Computed values

The (110) surface of Ta4Mn (I4/m) (15.3 Å film) was studied in MGGAC, where its work function Φ equals 4.2 eV.
Within GGA-PBEsol, Tl4Cr2F2I5Cl (C2/m) is found to have a computed electronic band gap of 0.0 eV.